Calculated properties

According to optB88-vdW//r2SCAN+rVV10, the reaction [S]* + Ta(NtBu)(NMe2)3 → NMe2* + [S]Ta(NtBu)(NMe2)2* (Ta(NtBu)(NMe2)3 = (tert-butylimido)tris(dimethylamido)tantalum) at a full inhibitor layer of butanethiol (bound by BuSH → C4H9* + S* + ½ H2; 2.7 per nm²) on pristine W(110) (lateral cell area: 1.48 nm²) (remark: not checked against measurements; the separated products may be too high) has an overall reaction energy, separated reactants to separated products of 2.74 eV.

According to RPBE//rev-vdW-DF2, the reaction tmm* → CH2C(CH)CH2* + H* on Si-terminated tetragonal MoSi2(112) (tmm: trimethylenemethane) (remark: not checked against measurements) has a reaction energy with each species adsorbed separately of 0.30 eV.

According to rev-vdW-DF2, the reaction SiI3N(C(CH3)(NCH3))(CH3)* → Me-amd* + SiI3* on Si-terminated CoSi2(111) (Me-amd: N,N'-dimethylacetamidinate) (remark: not checked against measurements; a lower, chelated state may have been missed) has a reaction energy with each species adsorbed separately of -1.61 eV.

At the optB88-vdW//rev-vdW-DF2 level, the reaction BH2Cl* → BHCl* + H* on Ru(0001) (remark: not checked against measurements) shows a reaction energy with each species adsorbed separately of 0.04 eV.

At the RPBE//rev-vdW-DF2 level, the reaction HCl* → Cl* + H* on Ni/Si-terminated NiSi(010) (axes b < a < c) (remark: not checked against measurements) shows a reaction energy with each species adsorbed separately of -1.44 eV.

According to HSE06-D3(BJ)//r2SCAN+rVV10, the reaction O-H* + Ru(acac)2(CO)2 → O-Ru(acac)(CO)2* + Hacac (Ru(acac)2(CO)2 = bis(acetylacetonato)dicarbonylruthenium) on Cu2O(100) with 5.6 bridging OH/nm² (model of native copper oxide) (lateral cell area: 1.43 nm²) (remark: not checked against measurements) has a reaction energy from the separated reactants to the adsorbed products of -0.81 eV, an overall reaction energy, separated reactants to separated products of 0.57 eV and a desorption energy of the gaseous by-product of 1.37 eV.

At the optB88-vdW//rev-vdW-DF2 level, AlBr2Cl* → AlBr2* + Cl* on the Al-terminated Al3Ta(110) surface (remark: this method puts whole depositions too far uphill) shows a reaction energy with each species adsorbed separately of 0.42 eV.

According to r2SCAN+rVV10, the reaction O-H* + Zr(NMe2)4 → O-Zr(NMe2)3* + HNMe2 (Zr(NMe2)4 = tetrakis(dimethylamido)zirconium) at a full inhibitor layer of (dimethylamino)trimethylsilane (bound by SiMe3(NMe2) + H* → SiC3H9* + C2H7N; 3.0 per nm²), less one molecule per cell, on hydroxylated m-ZrO2(-111) surface (4.5 bridging OH/nm²) (lateral cell area: 1.33 nm²) (remark: not checked against measurements) has a reaction energy from the separated reactants to the adsorbed products of -1.80 eV and an overall reaction energy, separated reactants to separated products of -1.02 eV.

According to rev-vdW-DF2//r2SCAN+rVV10, the reaction W(CO)6 → W(CO)5* + CO at a full inhibitor layer of aniline (bound by aniline + OH* → C6H6N* + H2O; 4.5 per nm²), less one molecule per cell, on amorphous Al2O3 with 7.2×10¹⁴ OH/cm² (lateral cell area: 1.11 nm²) (remark: not checked against measurements; one patch of a glass that a learned potential made; the slab has a lower form) has a reaction energy from the separated reactants to the adsorbed products of 2.35 eV and an overall reaction energy, separated reactants to separated products of 2.43 eV.

According to PBE0-D3(BJ) on r2SCAN+rVV10 geometries, the reaction Si-H + H2S → Si-SH + H2 of one molecule with one Si-H bond in a-SiCN:H (39 at.% H, Si36N22C28H54) (at one 1.5 Å bond picked for a low product, with the attacked Si bonded to 1 H, 1 N and 2 C, and the leaving H to 1 Si) (remark: the same calculation in r2SCAN+rVV10 missed its lab check on reaction energies; the glass is a bond-switching model) has a net reaction energy (zero at infinitely separated molecule and glass, byproduct evolved as free gas, exothermic negative) of -0.86 eV.

At the optB88-vdW//r2SCAN+rVV10 level, the reaction [C11H19O2]* + RuO4 → [C11H19O2]O2RuO2* at a full inhibitor layer of 2,2,6,6-tetramethyl-3,5-heptanedione (enol) (bound by Hthd + OH* → C11H19O2* + H2O; 1.4 per nm²), less one molecule per cell, on amorphous SiO2 with 4.1×10¹⁴ OH/cm² (lateral cell area: 1.45 nm²) (remark: not checked against measurements; one patch of a glass that a learned potential made; other bonds change too; the slab has a lower form) shows a reaction energy from the separated reactants to the adsorbed products of -1.25 eV.

At the optB88-vdW//rev-vdW-DF2 level, the reaction CH2CH* + O* → CH2C* + OH* on Mo(111) (remark: not checked against measurements) shows a reaction energy with each species adsorbed separately of 0.18 eV.

At the optB88-vdW//r2SCAN+rVV10 level, the reaction GeH4 → GeH3* + H* (with the H going to the surface's N or O, opening one of the surface's Si-N bonds) on amorphous Si2N2O with 1.7 NH2, 3.4 OH and 3.4 NH per nm² (1.18 nm² cell) (remark: not checked against measurements; its edge-sharing tetrahedra may be unusually reactive; one patch of a glass that a learned potential made; the slab has a lower form) shows a reaction energy from the separated reactants to the adsorbed products of -0.23 eV.

According to RPBE//r2SCAN+rVV10, the reaction Hf(NO3)4 → HfN4O12* (with its ring open) on pristine Cu(111) (lateral cell area: 0.88 nm²) (remark: not checked against measurements) has a ΔE, separated reactants → adsorbed products, annealed surface of -0.61 eV.

At the rev-vdW-DF2 level, CH3Br* → CH3* + Br* on the Si-terminated NbSi2(10-12) surface (remark: not checked against measurements) shows a reaction energy with each species adsorbed separately of -1.92 eV.

At the RPBE//rev-vdW-DF2 level, IrCl(CO)3* + Zn(C2H5)* → Zn(C2H5)Cl* + Ir(CO)3* on Ir(111) (remark: this method puts whole depositions too far uphill; a bond is so stretched that an adsorbate may be little more than its pieces) shows a reaction energy with each species adsorbed separately of -0.21 eV.